Simulation summary

amorphous Al₂O₃ bearing 7.2 OH groups per square nanometer, surface Al atom (bonded to 5 O, and to O of the adsorbate; 2.1 Å below the adsorbate-free surface's top heavy atom) beside intact adsorbed CoCp(CO)2, surface coverage 0.90 nm⁻² by r2SCAN+rVV10 (remark: one small patch, and a learned potential made the glass; the surface is metastable, as it has a lower form) => shortest Al–O bond length 1.82 Å, Al-O bond length (max) 1.98 Å, distance from surface Al to the bonded O atom of the adsorbate 2.22 Å
monoclinic (P21/c) HfO2 with Si on 3.12% of the cation sites, stress-free, one quasi-random Hf31SiO64 cell by r2SCAN+rVV10 (remark: not checked against measurements) => ΔE relative to the polar Pca2_1 phase -42.3 meV per formula unit
amorphous phase of InGaZnO₄ (3 K/ps quench), O atom (bonded to 4 Zn; 2.91 Å from the defect) at an O vacancy (charge +2; the missing O was bonded to 2 In, 1 Ga and 1 Zn; nearest metals Zn at 2.0 Å, In at 2.4 Å, Ga at 2.6 Å, In at 2.8 Å and Zn at 3.2 Å) by r²SCAN (remark: such values missed their lab check; a learned potential made the glass) => nuclear quadrupole coupling constant C_Q of ¹⁷O 1.54 MHz, quadrupolar asymmetry parameter η_Q 0.62
a Ge dangling bond (backed by two Ge and one Si) near the interface of SiO2 on relaxed Si0.25Ge0.75(001), 0.5 Å into the Si0.25Ge0.75 from interface 2, total charge +1, reaction: Ge-H + H in a bond of the channel → bare Ge + H2 by HSE06 (remark: one path at one site in one model; the reactants have a lower arrangement; this method missed its lab check) => barrier for the forward reaction 0.96 eV, energy difference between final and initial states, E_f − E_i 0.18 eV
reaction N2H4* → 2 NH2* on Mo(110) precovered with 1.1 PhEt per nm², 1.75 nm² cell, PhEt: ethylbenzene by rev-vdW-DF2 (remark: not checked against measurements) => energy change of the surface reaction, each species adsorbed on its own -2.74 eV
HfSiO₄ in the amorphous state, reaction Hf-O + H2 → Hf-H + H-O of one molecule with one Hf-O bond, attack on the Hf of one HfO7 unit, at a 1.94 Å bond selected for a low-lying TS and product, leaving O shared by 2 Hf at an angle of 122° by r2SCAN+rVV10 (remark: barely checked against measurements; a learned potential made the glass; other bonds change too; probably about 0.2 eV too low, to judge by coupled cluster on molecules; the search is unsure in glasses with a metal; the attacked bond doesn't fully break) => transition state energy E_TS (referenced to the free gas and pristine glass) 1.00 eV, energy barrier relative to the most stable pre-reaction complex at the bond 0.64 eV
m-zirconium oxide, nitrogen–vacancy defect pair (NO–VO), charge 0, spin 1/2, on the O site with 4 Zr at a mean 2.21 Å and the O site with 3 Zr at a mean 2.09 Å, about C1 symmetry, nucleus: Zr with 6 O at 2.04 to 2.27 Å, with the most spin by DD-PBE0 on HSE06 geometries (remark: hardly checked against measurements for such a metal; much of the isotropic part may be the PAW potential's error; the isotropic part is numerically unsure by about 3 MHz; the orbital term is left out, and may be large; the isotropic part lacks core polarization) => isotropic ⁹¹Zr HFCC -80.8 MHz
gaseous ScI2⁻, singlet, anion of: scandium diiodide by ωB97X-D3(BJ) => ω_harm (mode 1 of 4, numbered by increasing wavenumber) 40 1/cm, ω_harm (mode 2 of 4, numbered by increasing wavenumber) 40 1/cm, ω_harm (mode 3 of 4, numbered by increasing wavenumber) 120 1/cm, ω_harm (mode 4 of 4, numbered by increasing wavenumber) 296 1/cm
aqueous conversion of [Cu(C3H3O4)(H2O)2] (distorted T-shaped, singlet, ligand bound by 1 carboxyl O, protonated at carboxyl O) to [Cu(C3H3O4)(H2O)3] (tetrahedral, singlet, ligand bound by 1 carboxyl O, protonated at carboxyl O), balanced by liquid water; ligand, in any protonation state: malonate by LC-ωPBE-D3(BJ)/SMD//B3LYP-D4 with no outer waters (remark: not checked against measurements) => standard free energy change ΔG° at 25 °C 14.5 kJ/mol
the gas-phase ligand exchange Ir(EtCp)(chd) + AlCl3 → Ir(chd)Cl + Al(EtCp)Cl2, chd: 1,3-cyclohexadiene by ωB97M-V//ωB97X-D3(BJ) (remark: not checked against measurements) => enthalpy change of the reaction at 298 K 158.6 kJ/mol, reaction free energy ΔG at 100 °C and 1 bar 147.8 kJ/mol, reaction free energy ΔG at 200 °C and 1 bar 145.2 kJ/mol, reaction free energy ΔG at 300 °C and 1 bar 142.7 kJ/mol, reaction free energy ΔG at 400 °C and 1 bar 140.2 kJ/mol
amorphous HfO₂ bearing 6.7 OH groups per square nanometer, surface Hf atom (bonded to 6 O, and to F of the adsorbate; 3.8 Å below the adsorbate-free surface's top heavy atom) beside intact adsorbed HfF4, surface coverage 0.84 nm⁻² by PBEsol ΔSCF on r2SCAN+rVV10 geometries (remark: its lab check passed, but had no case like this; one small patch, and a learned potential made the glass; its calibration, in a metal, may not carry over; less sure for a transition metal in a compound) => Hf 4f7/2 core-level binding energy (CLBE, from the surface's pre-adsorption vacuum level, aligned to one measured peak) 20.14 eV
(110)-oriented rutile GeO₂ with a bare surface, etch step *Ge + *OH + HF(g) → *Ge-F + H2O(g) (HF turning OH into H2O; once the site has reacted with 1 HF), surface unit cell of 1.07 nm² by r2SCAN+rVV10 (remark: sensitive to the slab's thickness) => change in zero-point energy from the adsorbed state to the transition state -0.08 eV, zero-point vibrational energy correction to the TS energy, with separated reactants as the zero of energy 0.02 eV, ZPE correction to E_ads before reaction 0.09 eV, change in zero-point energy from the separated reactants to the separated products -0.02 eV